First-principles data

Crystal, Symmetry, Case, Theory, Result
Pd6CoSi, "P4/mmm, tetragonal", -, DFT-LDA, lattice constant a 3.810 Å; lattice constant c 7.442 Å; density 11.15 g/cm³; mean distance to the nearest neighbour 2.659 Å
Al2TaTi, "Pmmm, orthorhombic", pressure: 6 GPa, DFT (PBEsol), lattice constant a 2.779 Å; lattice constant b 4.013 Å; lattice constant c 5.533 Å; density 7.608 g/cm³; mean distance to the nearest neighbour 2.752 Å; shortest distance from Al to its first shell of neighbours 2.737 Å
Li5NaP2, "P3m1, trigonal", biaxially strained by -2% in the (0001) plane, DFT (PBEsol), lattice constant a 4.189 Å; lattice constant c 8.108 Å; density 1.613 g/cm³; mean distance to the nearest neighbour 2.490 Å; shortest distance from Na to its first shell of neighbours 2.713 Å; longest distance from Na to its first shell of neighbours 2.929 Å
Ta2LiKO6, "R3, rhombohedral", -, DFT (PBEsol), lattice constant a 5.543 Å; lattice constant c 13.89 Å; density 6.793 g/cm³; mean distance to the nearest neighbour 2.018 Å; shortest distance from O to its first shell of neighbours 1.919 Å; longest distance from O to its first shell of neighbours 2.117 Å